Calculated properties

We ran r²SCAN on monoclinic Ag₅AtF₄ in No. 12 and found that its bandgap calculated with spin–orbit coupling (SOC) is 0.00 eV.

When monoclinic Na₆H₅Cl in No. 12 is calculated with r²SCAN, the number of 1s electrons per hydrogen atom in filled states is 1.6, the mean energy of the filled hydrogen 1s states measured from the valence band edge is -0.65 eV, the number of 3p electrons per chlorine atom in filled states is 5.8 and the mean energy of the filled chlorine 3p states measured from the valence band edge is -2.93 eV.

When V2Cr3 in I4/mmm is calculated with r²SCAN, the number of 3d electrons per vanadium atom in filled states is 3.9, the EF-referenced center of mass of the occupied V 3d partial DOS is -1.57 eV, the number of 3d electrons per chromium atom in filled states is 5.2 and the EF-referenced center of mass of the occupied Cr 3d partial DOS is -1.75 eV.

When rhombohedral Ca₂AgZn₁₆ in No. 160 is calculated with r²SCAN, the ε″ (interband, 3 eV) is 13 and the ε″ (interband, 5 eV) is 4.1.